Calculated properties

r2SCAN gives a nanosheet of As₂Se₃ (arsenic(III) selenide) (remark: doubtful: it relaxed to a cell whose proportions differ from the given one's by over 8%) a softest optical mode frequency at q = 0 (negative if unstable) of 24.27 cm^-1.
PET-OMat-S+D3(BJ) (machine-learned potential) predicts that WSTe (R3m) has a softest optical mode frequency at q = 0 (negative if unstable) of 159.1 cm^-1.
PET-OMat-S (machine-learned potential) gives Zr₂Fe₄SnC (P4/mmm) a softest optical mode frequency at q = 0 (negative if unstable) of -308.5 cm^-1.
PBE predicts that beta-platinic oxide ((001) plane strained biaxially by +1.2%) has a softest optical mode frequency at q = 0 (negative if unstable) of 166.9 cm^-1.
PBEsol gives In₂AlAs₂Sb (P3m1) (at 3 GPa) a softest optical mode frequency at q = 0 (negative if unstable) of 29.36 cm^-1.
r2SCAN predicts that In2GaAlAs4 (P-4m2) (on the lattice of In2GaAlSb4) has a softest optical mode frequency at q = 0 (negative if unstable) of 46.27 cm^-1.
PET-OMat-S (machine-learned potential) predicts that CoAuSn₈ (C222) has a softest optical mode frequency at q = 0 (negative if unstable) of 40.11 cm^-1.
PBEsol gives wurtzite GaP (P63mc) (+1.6% uniaxial strain along [11-20]) a softest optical mode frequency at q = 0 (negative if unstable) of 72.96 cm^-1.
MACE-MPA-0 (machine-learned potential) gives Ti₂NbVN₄ (R3m) a softest optical mode frequency at q = 0 (negative if unstable) of 105.2 cm^-1.
PBEsol predicts that anatase-type zirconium oxide (I4₁/amd) has a softest optical mode frequency at q = 0 (negative if unstable) of 128.2 cm^-1 and an ε∞ (isotropic average) of 4.476. Experimentally, ZrO2 (phase not stated) has an electronic permittivity of 4.8 (refractive index squared).
PET-OMat-S (machine-learned potential) predicts that hcp yttrium (P6₃/mmc) ((0001) plane strained biaxially by -1.2%) has a softest optical mode frequency at q = 0 (negative if unstable) of 74.67 cm^-1.
LDA predicts that BC₂As (Pmm2) has a softest optical mode frequency at q = 0 (negative if unstable) of 358.8 cm^-1.
PBEsol predicts that gamma-P3N5 (Imm2) has a softest optical mode frequency at q = 0 (negative if unstable) of 250.0 cm^-1, an ε∞ (isotropic average) of 5.318 and a n∞ (orientational average) of 2.306.
PBE+D3(BJ) gives AlCl3 (C2/m) (-2.25% biaxial strain in the (001) plane) a softest optical mode frequency at q = 0 (negative if unstable) of 119.2 cm^-1, an ε∞ (isotropic average) of 3.173 and a n∞ (orientational average) of 1.781. Experimentally, unstrained AlCl3 (C2/m) has a refractive index of 1.56 (at 589 nm).
LDA predicts that cubic strontium titanium oxide (Pm3̄m) (under uniaxial strain of +1.5% in the [111] direction) (remark: doubtful) has a softest optical mode frequency at q = 0 (negative if unstable) of -84.73 cm^-1.
PET-OMat-S (machine-learned potential) gives CdZn3O4 (P-4m2) a softest optical mode frequency at q = 0 (negative if unstable) of 66.25 cm^-1.
GFN1-xTB (tight binding) gives In₂PAs (P4̄m2) (+2.25% shear, axes [001] and [100]) a softest optical mode frequency at q = 0 (negative if unstable) of 33.36 cm^-1.
PBEsol predicts that ScInN₂ (P4/mmm) (uniaxially strained by -3% along [110], zero transverse strain) has a softest optical mode frequency at q = 0 (negative if unstable) of 144.1 cm^-1.
PBEsol predicts that stannite-type copper cadmium tin selenide ((001) plane strained biaxially by -1.6%) has a softest optical mode frequency at q = 0 (negative if unstable) of 44.95 cm^-1.
Stillinger-Weber (force field) predicts that CdZnS₂ (P3m1) (-3% (112̄0) biaxial strain, out-of-plane dimension fixed) has a softest optical mode frequency at q = 0 (negative if unstable) of 117.1 cm^-1.
optB88-vdW predicts that PbHgTe₂ (R3̄m) has a softest optical mode frequency at q = 0 (negative if unstable) of 36.32 cm^-1.
PET-MAD-S 1.6+D3(BJ) (machine-learned potential) predicts that In₄Te₂SeS (P3m1) has a softest optical mode frequency at q = 0 (negative if unstable) of 18.07 cm^-1.
SevenNet-0 (machine-learned potential) gives NaLiNb2Se6 (R32) a softest optical mode frequency at q = 0 (negative if unstable) of -129.6 cm^-1.
PBEsol gives C₅Si (P3m1) (+1.5% (0001) biaxial strain, out-of-plane dimension fixed) a softest optical mode frequency at q = 0 (negative if unstable) of 279.3 cm^-1, an ε∞ (isotropic average) of 6.949, a n∞ (orientational average) of 2.636 and an optical birefringence (extraordinary minus ordinary) of -0.048.
PBEsol gives PbTaGe₂ (Pmm2) a softest optical mode frequency at q = 0 (negative if unstable) of -78.49 cm^-1.
Stillinger-Weber (force field) gives HgZn₂SeTe₂ (P3m1) ((101̄0) plane strained biaxially by +4.5%) a softest optical mode frequency at q = 0 (negative if unstable) of 44.22 cm^-1.
SevenNet-0 (machine-learned potential) gives Zr4RuPt3Si4 (Pm) a softest optical mode frequency at q = 0 (negative if unstable) of 69.43 cm^-1.
PBE gives Cu2CdTiS4 (I-42m) a softest optical mode frequency at q = 0 (negative if unstable) of 60.18 cm^-1.
LDA gives IrCu (P4/mmm) a softest optical mode frequency at q = 0 (negative if unstable) of 186.1 cm^-1.
PBEsol+D3(BJ) gives tetragonal potassium metaniobate (under uniaxial strain of +2.4% in the [100] direction) a softest optical mode frequency at q = 0 (negative if unstable) of -249.9 cm^-1, an ε∞ (isotropic average) of 6.056 and a n∞ (orientational average) of 2.461. In experiments on unstrained KNbO3 (Amm2), the electronic permittivity is 4.69 and the refractive index is 2.2912 (single crystal, at 600 nm).
LDA gives LiOH (P4/nmm) (+2% biaxial strain in the (001) plane) a softest optical mode frequency at q = 0 (negative if unstable) of 272.6 cm^-1, an ε∞ (isotropic average) of 2.469, a n∞ (orientational average) of 1.571 and an optical birefringence (extraordinary minus ordinary) of -0.036. Measurements on unstrained LiOH (P4/nmm) find a refractive index of 1.464.
r2SCAN predicts that In2GaAs2Sb (Imm2) has a softest optical mode frequency at q = 0 (negative if unstable) of 55.69 cm^-1.